First-principles data

* amorphous SiO2 surface bearing 4.1 OH groups per nm², full inhibitor layer of methoxytrimethylsilane (bound by SiMe3(OMe) + H* → SiC3H9* + CH4O), lateral cell area 1.45 nm², 2.8 molecules per square nanometre: r2SCAN+rVV10 (remark: one patch of a glass that a learned potential made; the slab has a lower form; this layer may not form) average length of the Si–O bonds anchoring the molecules to the surface 1.67 Å, mean fragment charge (Bader) for the largest adsorbed piece of a molecule 0.87 e, change in surface dipole moment per simulation cell from the uninhibited surface (positive when its positive end faces outward) 0.54 e Å
* amorphous InGaZnO4 of low density (4.75 g/cm³), O atom (bonded to 2 Ga and 1 Zn; 3.58 Å from the defect) at an O vacancy holding two H (charge 0; as two H on metals; the missing O was bonded to 2 In, 1 Ga and 1 Zn; nearest metals In at 2.0 Å, Ga at 2.3 Å, In at 2.5 Å, Zn at 2.5 Å and Zn at 3.4 Å): HSE06 on r2SCAN geometries (remark: such values missed their lab check; a learned potential made the glass) C_Q (e²qQ/h) of ¹⁷O 5.49 MHz